Computed values

1. Ba3AuSn3 [No. 12]: r²SCAN plasma frequency 1.80 eV, rms Fermi velocity 3.37 ×10⁵ m/s, resistivity times mean free path 55.9 ×10⁻¹⁶ Ω m², lowest plasma frequency 0.80 eV, highest plasma frequency 2.64 eV, resistivity times mean free path along best axis 29.7 ×10⁻¹⁶ Ω m²
2. Cr4MnAl [No. 123]: r²SCAN magnetic moment 0.66 μB/atom
3. BaMnWO6 [No. 149]: HSE06 calculated least direct gap 3.70 eV, calculated band gap with spin-orbit coupling 3.66 eV
4. MgZr(PO4)2·4H2O [No. 2]: r2SCAN shifted to the HSE06 gap onset of direct absorption at 1 per μm 6.44 eV, calculated onset above band gap 0.10 eV, onset of direct absorption at 10 per μm 6.68 eV, direct absorption at 589 nm 0.00 per μm, efficiency of an ideal solar cell 0.5 μm thick by direct absorption 0.0 %
5. Li2PdBr6 [No. 162]: HSE06 calculated band gap 2.01 eV
6. La2MoN3 [No. 71]: r²SCAN elastic constant (C44) 92.0 GPa, elastic constant (C55) 60.7 GPa, elastic constant (C66) 73.1 GPa
7. Lu2NS [No. 194]: r²SCAN states at the Fermi level 0.33 per eV per atom
8. Ba2Ge2Te5 [No. 33]: r2SCAN+rVV10 electron mass (along c) 0.26 m_e, electron mass (along b) 0.85 m_e, electron mass (along a) 0.85 m_e
9. Y5AgAu4 [P4/mmm]: r²SCAN mean Bader basin volume (Y) 15.9 Å³, mean Bader basin volume (Ag) 29.5 Å³, mean Bader basin volume (Au) 30.8 Å³
10. Y2CrPt3Si4 [No. 115]: r²SCAN plasma frequency 3.55 eV, rms Fermi velocity 5.35 ×10⁵ m/s, resistivity times mean free path 21.2 ×10⁻¹⁶ Ω m², lowest plasma frequency 1.04 eV, highest plasma frequency 4.29 eV, resistivity times mean free path along best axis 14.6 ×10⁻¹⁶ Ω m²
11. Sc2NiAs2 [P63/mmc]: r²SCAN mean Bader basin volume (Sc) 11.1 Å³, mean Bader basin volume (Ni) 14.3 Å³, mean Bader basin volume (As) 26.2 Å³
12. BaSn2O3 [No. 74]: HSE06 calculated band gap 1.27 eV
13. Bi2SbAs [No. 160]: r2SCAN+rVV10 permittivity at 633 nm (ε1) 24, permittivity at 633 nm (ε2) 27
14. BaSrSn [No. 189]: r²SCAN bulk modulus 26 GPa
15. KPF6 [No. 225]: HSE06 calculated least direct gap 9.52 eV, calculated band gap with spin-orbit coupling 9.50 eV
16. Sc2Mg2Co [No. 139]: r²SCAN nearest neighbours (Sc–Co) 2.73 Å, nearest neighbours (Mg–Mg) 3.08 Å
17. MgAu2Al [No. 123]: r²SCAN plasma frequency 7.92 eV, rms Fermi velocity 12.8 ×10⁵ m/s, resistivity times mean free path 10.4 ×10⁻¹⁶ Ω m², lowest plasma frequency 7.13 eV, highest plasma frequency 8.29 eV, resistivity times mean free path along best axis 9.81 ×10⁻¹⁶ Ω m²
18. C18H10F4I2OS [P-1]: r2SCAN+rVV10 formation energy -0.19 eV/atom
19. TlNiCrS3 [P21/m]: r²SCAN sizes of spin moments (with spin-orbit coupling, Ni) 1.09 μB, sizes of spin moments (with spin-orbit coupling, Cr) 2.68 μB, sizes of spin moments (with spin-orbit coupling, S) 0.16 μB, net spin moment (with spin-orbit coupling) 1.17 μB per formula unit
20. EuMn2Sb2 [No. 164]: r2SCAN+rVV10 mean Bader basin volume (Eu) 21.6 Å³, mean Bader basin volume (Mn) 16.9 Å³, mean Bader basin volume (Sb) 39.0 Å³
21. Ca2S [No. 166]: r2SCAN+rVV10 wavelength (dip in reflectance) 450 nm, reflectance (dip in reflectance) 4 %
22. ScHfRhGa [P4mm]: r²SCAN interband ε2 (0.5 eV) 34, interband ε2 (0.75 eV) 31, interband ε2 (1 eV) 28, interband ε2 (1.25 eV) 30, interband ε2 (1.5 eV) 29, interband ε2 (2 eV) 18
23. Rb3La2AcTe6 [No. 12]: r2SCAN+rVV10 mean Bader basin volume (Rb) 30.3 Å³, mean Bader basin volume (La) 24.1 Å³, mean Bader basin volume (Ac) 27.7 Å³, mean Bader basin volume (Te) 54.7 Å³
24. NaCuZrTeSe2 [No. 63]: r²SCAN states at Fermi level with spin-orbit coupling 0.07 per eV per atom